Calculated properties

We ran LAK ΔSCF on r2SCAN geometries on a Ga atom (neighbours O at 1.87, 1.88, 2.02, 2.03 and 2.09 Å; nearest metal In at 3.03 Å; 2.71 Å from the defect) at interstitial H (charge +1; as a hydroxyl; nearest metals In at 2.5 Å, In at 2.7 Å, In at 2.7 Å, Ga at 2.7 Å and Ga at 2.8 Å) in InGaZnO$_4$ (amorphous) (remark: not checked against measurements; a learned potential made the glass; without the cell's charged background, about 0.2 eV higher per unit of positive charge) and found that its core-level Ga 2p binding-energy shift (relative to its element's mean in the defect-free film) is 0.52 eV.